Simulation summary

With r2SCAN meta-GGA, we obtain for Y3GeO7 in C2221 a density ρ of 5.41 g/cm3, a decomposition energy (negative if stable) of 92 meV/atom and a crystal binding energy relative to isolated atoms of 6.38 eV atom⁻¹.